First-principles data

Formula & Space group & Case & Theory & Result \\
\hline
Nb$_5$Hf & C2/m, #12 & -0.5% uniaxial strain along [100] & HSE12s+SOC & density of states within about 0.2 eV of the Fermi energy 1.163 states/eV per atom; strain energy 0.085 meV atom⁻¹; stress along the uniaxial loading direction (positive for tension) -0.608 GPa \\
Y$_2$Zn$_6$Ga & P$\bar{3}$m1, #164 & - & r²SCAN+SOC & density of states within about 0.2 eV of the Fermi energy 0.528 states/eV per atom \\
PtRh$_2$Cd & Cmmm, #65 & on the lattice of PtRh2Zn & DFT (r2SCAN) & density of states within about 0.2 eV of the Fermi energy 0.847 states/eV per atom; mean Fermi speed 4.657 10⁵ m/s \\
HfInS & P4/nmm, #129 & - & r²SCAN-L & density of states within about 0.2 eV of the Fermi energy 0.368 states/eV per atom \\